DFT results

Formula; Space group; Method; Result
Ba7Sr8; P42/mnm; r2SCAN; "Sr–Sr nearest-neighbor distance 4.00 Å; Ba–Ba nearest-neighbor distance 4.14 Å; dNN(Ba–Sr) 4.19 Å"
Ba4Cu3Au; Pmm2; r2SCAN; "Cu–Cu nearest-neighbor distance 2.53 Å; dNN(Cu–Au) 2.69 Å; dNN(Ba–Cu) 3.23 Å; dNN(Ba–Au) 3.37 Å"
Mn2Pd6Sn; P-1; r2SCAN; "dNN(Mn–Pd) 2.68 Å; dNN(Pd–Sn) 2.72 Å"
Y5PtCu2; I4/mcm; r2SCAN; "Cu–Cu nearest-neighbor distance 2.39 Å; dNN(Y–Cu) 2.81 Å; dNN(Y–Pt) 3.03 Å"
Ca2Pd4Ge3Si; P-4m2; r2SCAN; "dNN(Pd–Ge) 2.48 Å; dNN(Pd–Si) 2.48 Å; dNN(Ca–Pd) 3.24 Å"
La2AgInS5; Cmc21; r2SCAN; "dNN(Ag–S) 2.47 Å; dNN(In–S) 2.48 Å; dNN(La–S) 2.95 Å"
Mg2PtAu; P4/mmm; r2SCAN; "dNN(Mg–Au) 2.78 Å; dNN(Mg–Pt) 2.78 Å"
Li3MnFe2(BO3)3; P1; r2SCAN+U; "dNN(B–O) 1.37 Å; dNN(Li–O) 1.93 Å; dNN(Fe–O) 2.01 Å; dNN(Mn–O) 2.06 Å"
half-Heusler TaIrGe; -; r2SCAN; "dNN(Ir–Ge) 2.59 Å; dNN(Ta–Ir) 2.59 Å"
Ba2RhIr; Amm2; r2SCAN; "dNN(Rh–Ir) 2.43 Å; dNN(Ba–Rh) 3.13 Å; dNN(Ba–Ir) 3.16 Å"
Ta3Mo7; C2/m; r2SCAN; "Mo–Mo nearest-neighbor distance 2.75 Å; dNN(Ta–Mo) 2.76 Å"
LaScPt2Cu; I-4m2; r2SCAN; "dNN(Pt–Cu) 2.68 Å; dNN(Sc–Pt) 2.68 Å; dNN(La–Pt) 3.15 Å"